HBr on the 2×1 reconstructed Si(100) surface terminated by one Cl per dimer atom, undissociated, 0.85 molecules/nm² | RPBE-D3//r²SCAN+rVV10 (remark: not checked against measurements) | adsorption energy (negative if bound) -0.15 eV
the gas-phase dissociative ionization e⁻ + ScCl2(NHMe) → ScCl2 + NHMe⁺ (rearranged) + 2 e⁻ | B2GP-PLYP-D3(BJ)//ωB97X-D3(BJ) (remark: not checked against measurements) | thermodynamic threshold energy at 0 K 10.25 eV
NO loss from the weakly bound gas-phase complex Co(CO)(NO)(OH2)⁻ to give Co(CO)(OH2)⁻ | ωB97M-V//ωB97X-D3(BJ) (remark: not checked against measurements; spin-contaminated; a ground state's spin is unsure) | dissociation energy at 0 K 2.50 eV
alpha-quartz silica in P3221, H_i–As_Si complex, overall spin moment 1 μB when the defect charge is +1, 0 μB when it is 0, metastable arrangement when it is +1 | DD-r²SCAN (remark: it has rearranged away from the named sites; one charge is never the lowest (negative U); one vibration describes it poorly; such barriers missed their lab check, and real ones can be far lower) | classical h⁺ capture barrier (CCD curve crossing, q_initial = 0) 1.76 eV | ΔEb for h⁺ capture (Marcus), initial charge state 0 0.35 eV
gaseous NiOI⁻, triplet, anion of: iodooxonickel | ωB97X-D3(BJ) | ZPE 0.082 eV
gas-phase dissociative ionization e⁻ + Rh(CO)(PMe3) → Rh(CO) + PMe3⁺ + 2 e⁻ | r²SCAN-D4//ωB97X-D3(BJ) (remark: not checked against measurements) | thermodynamic threshold energy at 0 K 9.43 eV
4H-SiC in P63mc, Mg on Si's site, 4H polytype, charge -1, spin 1/2, on the quasi-cubic site of Si, about Cs symmetry, nucleus: C with 4 Si at 1.88 to 1.89 Å, 2.97 Å from the atom with the most spin, mean of 2 alike | PBEsol on HSE06 geometries (remark: a mean over unlike nuclei or directions) | ¹³C isotropic hyperfine parameter a_iso 1.68 MHz | dipolar ¹³C hyperfine coupling constant T (A∥ = a_iso + 2T) 1.60 MHz | ∫(ρ↑ − ρ↓) dV over the atom's Voronoi cell 0.013 electrons
short-circuited SrVO3(001)/wurtzite AlN(0001)/SrVO3(001) capacitor with VO2-terminated electrodes, 8 cation planes thick, cubic perovskite SrVO3 strained to fit the film, abrupt single-domain model, at the interface that the polarization points toward | r²SCAN+rVV10 (remark: not checked against measurements; an electrode reconstructed) | areal number density of film Al to electrode O contacts 12.0 per nm² | shortest contact distance between film Al and electrode O atoms 1.76 Å | average Al(film)–O(electrode) contact distance 1.81 Å | areal number density of film Al to electrode V contacts 16.0 per nm² | minimum Al(film)–V(electrode) interatomic distance d_min 2.82 Å | average Al(film)–V(electrode) contact distance 2.98 Å
tantalum in Im-3m, Mn on Ta's site at the top of the slip by 1/2[1-11] on (110) | PBEsol on r²SCAN geometries (remark: not checked against measurements; this method finds another magnetic state) | E_seg at the site nearest the fault plane, negative for binding 0.028 eV
β-ZrF4 (100) surface, reaction ZrI2* + F* + SiI4(g) → ZrI3* + SiFI3(g) at a top Zr atom (originally bonded to 6 F), 1.54 nm^2 surface supercell | r²SCAN+rVV10 (remark: not checked against measurements) | ΔE of ligand uptake 0.77 eV
gaseous OsCl3, name: osmium trichloride | CCSD(T)//ωB97X-D3(BJ) (remark: not checked against measurements) | vertical ionization potential 9.32 eV | adiabatic ionization energy (AIE) 8.83 eV | vertical EA 2.65 eV | adiabatic electron affinity (AEA) 3.05 eV
oxygen vacancy in amorphous In–Ga–Zn–O (In:Ga:Zn = 1:3:6), mean across sites | HSE06 (relaxed in HSE06) (remark: a learned potential made the glass; probably too shallow; leaves out levels buried in the valence band, so may be too shallow; some of its traps are shallow in r2SCAN, and may ionise in a larger cell) | filled Kohn-Sham defect level relative to the conduction band minimum, charge 0 -1.71 eV
bare Ge(100) in the p(2×2) buckled-dimer reconstruction, C atom (bonded to 3 H and C) of intact adsorbed EtOH, adsorbate coverage of 0.78 per nm² | HSE06 ΔSCF on r²SCAN+rVV10 geometries | C 1s XPS peak position on a binding-energy scale zeroed at the adsorbate-free surface's vacuum level and calibrated with one measured line 290.46 eV
gaseous Cu(O2CH)2⁺, singlet, cation of: bis(formato)copper | ωB97X-D3(BJ) | ZPE 1.332 eV
wurtzite Al0.67Sc0.33N with In on 12.5% of the cation sites, stress-free, one quasi-random Al26Sc16In6N48 cell, single domain | r²SCAN+rVV10 | clamped-ion contribution to the piezoelectric constant e33 -0.58 C/m² | internal-strain part of the piezoelectric stress constant e33 2.93 C/m² | clamped-ion elastic constant C33 351 GPa
oxygen vacancy in amorphous In–Ga–O (In:Ga = 1:5), independent structural model 1 with 180 atoms | HSE06 (relaxed in HSE06) (remark: a learned potential made the glass; not checked against measurements; the RPA puts such levels lower in energy) | E_CBM − ε(+2/0), each charge state in its own ground-state site -0.01 eV
gaseous ZnH(NMe2), name: (dimethylamido)hydridozinc | CCSD(T)//ωB97X-D3(BJ) (remark: not checked against measurements) | vertical ionization potential 7.82 eV | adiabatic ionization energy (AIE) 7.65 eV
HZO in Cmmm, Er_Zr center | HSE06 | d_min(Er–O), q = +1 2.10 Å | Er dopant offset from the lattice site at q = +1 0.38 Å | d_min(Er–O), q = -1 2.22 Å | Er dopant offset from the lattice site at q = -1 0.01 Å
hydroxylated wurtzite ZnO(10-10), with 3.0 terminal OH, 3.0 bridging OH and 3.0 H2O per nm², band of the torsion of OH bonded to Zn (4 modes per cell), 1.3 nm² cell | PBEsol (remark: not checked against measurements; rough, from few k-points) | sum of the two in-plane components of the infrared intensity per cell 200 km/mol
amorphous Si3N4 substrate (NH2 density 4.3/nm², NH density 4.3/nm²) after HF-eliminating chemisorption of the MoOF4 precursor on N-H* to give N-MoOF3*, H2 adsorbed, simulation cell cross-section 1.16 nm² | r²SCAN+rVV10 (remark: one patch of a glass that a learned potential made; the slab has a lower form) | closest H···F contact, H of the molecule to F of the surface 2.53 Å | Bader net charge of the adsorbate 0.00 e
bulk crystalline AlF3 in R-3c, etch reaction AlF3(s) + 2 THF(g) → AlF3(THF)2(g) | r²SCAN+rVV10 | energy change of the overall reaction per etched atom 0.80 eV
Mn at the Mo(001)/TiN(001) coincidence interface, minimum-energy site, areal solute density 1/0.79 nm⁻², commensurate 8:9 surface cells, θ = 45°, ε(TiN) = -0.7%, -0.7% | r²SCAN (remark: an idealized interface, with no sites tried inside the TiN) | minimum Mn-Ti distance from the solute 2.49 Å | minimum Mn-Mo distance from the solute 2.58 Å | Bader charge of the Mn solute -0.28 e | Hirshfeld magnetic moment of the Mn solute 2.69 Bohr magnetons | Voronoi atomic volume of segregated Mn 14.7 Å3
splitting of surface-bound C2H2 into 2 surface-bound CH fragments on rhodium(111) with a pre-existing zinc coverage of 15.9 atoms per nm², cell cross-section 1.01 nm^2 | RPBE//rev-vdW-DF2 (remark: the saddle has no imaginary mode on a rigid slab; the clean surface's value is doubtful) | transition-state destabilisation relative to the clean surface, both energies referenced to the gas (positive = less stable) 3.82 eV
SnI4 adsorbed on hydroxylated α-Al2O3(0001), with 15.3 bridging OH per nm², coverage 0.73 per nm², intact | r²SCAN+rVV10 | net charge of the adsorbed species by Bader partitioning 0.06 e | adsorption-induced vacuum level shift 0.00 eV
organosilicate glass (SiCOH) with one methyl group to each Si (modelled as Si22C22O33H66), one CO2 molecule | r²SCAN on r²SCAN+rVV10 geometries (remark: not checked against measurements; the glass is a bond-switching model) | incorporation energy at the lowest-energy site (relative to the isolated gas species, negative if bound, median of 5 supercells) -0.12 eV
wurtzite-type Al0.75Sc0.25N with lanthanum substituted on 8.33% of the cation sites, zero pressure, one Al32Sc12La4N48 SQS | LDA (remark: the same calculation in r2SCAN+rVV10 missed its lab check) | square of the thickness-mode electromechanical coupling factor kt 17.5 %
gas-phase dissociation SiMe3(OH) → SiMe3 + OH | CCSD(T)//ωB97X-D3(BJ) (remark: not checked against measurements) | BDE at 0 K 5.62 eV
gaseous TeF | PBE0-D3(BJ) (remark: spin-orbit coupling is treated only roughly) | distance from the central Te to the ligand F atom 1.904 Å | IAO net atomic charge on the central tellurium atom 0.54 e | q_Bader(Te), central atom 0.66 e
Br ligand detachment on Al-terminated Al3Ta(110) (Al(N(CH3)2)Br → Al(N(CH3)2) + Br, all species adsorbed) | r²SCAN+rVV10//rev-vdW-DF2 (remark: the same calculation in rev-vdW-DF2 missed its lab check; the top lies below the separated reactants or products) | intrinsic activation energy of the surface step, from the adsorbed reactant 0.76 eV
O dangling bond (backed by one Si) near the interface of SiO2 on Si(110), d_int = 5.8 Å (in a-SiO2, from interface #1) | HISS (remark: one site in one model; shallow levels aren't counted) | charge state stable for all Fermi levels in the Si band gap -1 e
AlN(0001), with NH2 on three in four of the top Al atoms and NH3 on the rest, O atom (bonded to Mo; accepting an H bond from N; one of 2 alike) of intact adsorbed MoO2Cl2, coverage 1.00 per nm² | PBEsol ΔSCF on r²SCAN+rVV10 geometries (remark: not checked against measurements; the slab has an unscreened polarization field; less sure, as electrons probably drifted into a level that the hole pulls down) | O 1s binding energy minus that of O bonded to Mo in gaseous MoO2Cl2 -3.19 eV
gaseous WBr⁺, quintet, cation of: tungsten monobromide | ωB97X-D3(BJ) | distance between W and Br 2.295 Å